DFT results

Within r²SCAN+rVV10, KBa3Cu3P3 [R3m] is found to have a calculated density of 4.52 g/cm3, an E_hull (compound itself excluded from the hull) of 91 meV/atom, an energy of cohesion of 3.78 eV/atom and a DOS at the Fermi level of 0.29 per eV per atom.
Os4LaB4 [P42/n] was studied in r2SCAN, where its calculated density equals 13.46 g/cm3, its E_hull (compound itself excluded from the hull) equals -32 meV/atom, its energy of cohesion equals 7.19 eV/atom and its DOS at the Fermi level equals 0.69 per eV per atom.
Ga2RhV [P4/nmm] was studied in r2SCAN, where its calculated density equals 8.70 g/cm3, its E_hull (compound itself excluded from the hull) equals 62 meV/atom, its energy of cohesion equals 4.40 eV/atom and its DOS at the Fermi level equals 0.70 per eV per atom.
Zn2CdF6 [P42/mnm] was studied in r2SCAN, where its calculated density equals 5.18 g/cm3, its E_hull (compound itself excluded from the hull) equals 24 meV/atom and its energy of cohesion equals 3.54 eV/atom.
Within r2SCAN, BiPbNb4Ta19 [P4mm] (non-spin-polarized) is found to have a calculated density of 14.68 g/cm3, an energy of cohesion of 7.26 eV/atom and a DOS at the Fermi level of 1.148 per eV per atom.
Within r2SCAN, Rh2GeSi [Pmc21] is found to have a calculated density of 8.87 g/cm3, an E_hull (compound itself excluded from the hull) of 23 meV/atom, an energy of cohesion of 5.54 eV/atom and a DOS at the Fermi level of 0.38 per eV per atom.
Zr2SnO5 [P21/c] was studied in r2SCAN, where its calculated density equals 5.92 g/cm3 and its energy of cohesion equals 6.74 eV/atom.
Within r2SCAN, Ag2Ba3O5 [Cmcm] is found to have a calculated density of 6.62 g/cm3, an E_hull (compound itself excluded from the hull) of 14 meV/atom and an energy of cohesion of 4.47 eV/atom.
Within r2SCAN, Fe2B [Fddd] is found to have a calculated density of 7.39 g/cm3, an E_hull (compound itself excluded from the hull) of 6 meV/atom, an energy of cohesion of 5.41 eV/atom and a DOS at the Fermi level of 0.53 per eV per atom. Measurements on Fe2B (tetragonal, I4/mcm) find a density of 7.34 g/cm³.
Within r²SCAN+rVV10, Al3GaTe6 [P21] is found to have a calculated density of 4.59 g/cm3, an E_hull (compound itself excluded from the hull) of 7 meV/atom and an energy of cohesion of 3.41 eV/atom.
Within r²SCAN+rVV10, YCa3F9 [Pm-3m] is found to have a calculated density of 3.84 g/cm3, an E_hull (compound itself excluded from the hull) of 89 meV/atom and an energy of cohesion of 5.74 eV/atom.
tetragonal SnO was studied in r2SCAN, where its calculated density equals 6.25 g/cm3, its E_hull (compound itself excluded from the hull) equals 41 meV/atom and its energy of cohesion equals 4.41 eV/atom. As measured, SnO (P4/nmm) has a density of 6.45 g/cm³ (tP4) and a cohesive energy of 837.1 kJ/mol (atomisation enthalpy at 298 K).
VZrSi [P4/nmm] was studied in r2SCAN, where its calculated density equals 5.78 g/cm3, its E_hull (compound itself excluded from the hull) equals -68 meV/atom, its energy of cohesion equals 5.82 eV/atom and its DOS at the Fermi level equals 0.43 per eV per atom.
Within r2SCAN, Co3Fe13 [P4/mmm] is found to have a calculated density of 8.16 g/cm3, an E_hull (compound itself excluded from the hull) of 6 meV/atom, an energy of cohesion of 4.77 eV/atom and a DOS at the Fermi level of 0.45 per eV per atom.
Ge2O3 [R-3] was studied in r2SCAN, where its calculated density equals 4.62 g/cm3, its E_hull (compound itself excluded from the hull) equals 80 meV/atom and its energy of cohesion equals 4.81 eV/atom.
ZnCdCa3As2Se2 [R3m] was studied in r2SCAN, where its calculated density equals 4.61 g/cm3, its E_hull (compound itself excluded from the hull) equals 23 meV/atom and its energy of cohesion equals 3.62 eV/atom.